First-principles data

CaLaNiAu (Amm2) by r²SCAN => width of hyperbolic range 0.00 eV, mean interband ε2 from 800 to 2500 nm 33
Na$_{4}$O$_{9}$Si$_{3}$Sr (R32) by r²SCAN => mean Bader basin volume (Na) 8.9 Å³, mean Bader basin volume (Sr) 16.1 Å³, mean Bader basin volume (Si) 2.8 Å³, mean Bader basin volume (O) 17.8 Å³